* β-Si3N4 (P63/m), Al on Si's site next to interstitial H, net spin 0 μB at charge 0 and 1 μB at charge -1, in a metastable form at charge 0: HISS + one-dimensional multiphonon theory with HSE06 coupling (remark: a lower electronic state was found; one charge is never the lowest (negative U); the carrier changes its orbital on the way; one vibration describes it poorly; from an extrapolated curve; such values missed their lab check badly, and real capture can be far faster) electron trapping cross-section at 300 K, direct multiphonon mechanism, trap charge 0 before capture 2.1e-17 cm²
* IGZO (P2/m), aluminum–vacancy complex (Al(Ga)–V(Zn)), cation-ordered structure, total magnetic moment 1 μB for q = +1 and 0 μB for q = 0: HSE06 + one-dimensional multiphonon theory (remark: one charge is never the lowest (negative U); the carrier changes its orbital on the way; from an extrapolated curve; such values missed their lab check badly, and real capture can be far faster) hole capture cross-section σ_p at 300 K via direct multiphonon emission, defect charge q = 0 before capture 9.9e-15 cm², hole capture cross-section σ_p at 150 K via direct multiphonon emission, defect charge q = 0 before capture 1.6e-14 cm², hole capture cross-section σ_p at 450 K via direct multiphonon emission, defect charge q = 0 before capture 6.9e-15 cm², C_p (300 K, direct multiphonon capture, defect charge q = 0 before capture) 8e-08 cm³/s, apparent activation energy E_σ for hole capture at charge 0, from the cross-section near 300 K -0.02 eV
* wurtzite zinc oxide, bismuth-on-zinc substitution (Bi(Zn)), spin magnetic moments of 1 and 0 μB in charge states +2 and +1, respectively: HSE06 + one-dimensional multiphonon theory (remark: other routes probably dominate; such values missed their lab check badly, and real capture can be far faster) electron trapping cross-section at 300 K, direct multiphonon mechanism, trap charge +2 before capture 4.4e-19 cm², electron trapping cross-section at 150 K, direct multiphonon mechanism, trap charge +2 before capture 8.7e-20 cm², electron trapping cross-section at 450 K, direct multiphonon mechanism, trap charge +2 before capture 3.3e-18 cm², electron capture coefficient C_n at 300 K by direct multiphonon capture, initial charge state +2 1e-11 cm³/s, E_σ for electron capture near 300 K, initial charge state q = +2 0.11 eV
* 2H-aluminum nitride, rhenium-on-aluminum substitution (Re(Al)), net spin moment: 4 μB for charge 0, 5 μB for charge -1, metastable defect configuration for charge 0: r²SCAN + one-dimensional multiphonon theory with HSE06 coupling (remark: such values missed their lab check badly, and real capture can be far faster) electron trapping cross-section at 300 K, direct multiphonon mechanism, trap charge 0 before capture 2.6e-15 cm²